Ga4BPAs4 (space group Imm2)
functional: PBE0
computed minimum direct band gap: 1.623 eV

Sc2SSeTe (space group Pm)
functional: HSE06+D3(BJ)
computed minimum direct band gap: 1.085 eV
m$_h$* (harmonic average over directions): 0.397 m_e

Ag1 O5 P1 Zr1 (space group C2/c)
functional: r2SCAN
computed minimum direct band gap: 3.403 eV

Cl2 F2 Ge1 (space group Fdd2)
functional: PBEsol+D3(BJ)
computed minimum direct band gap: 4.511 eV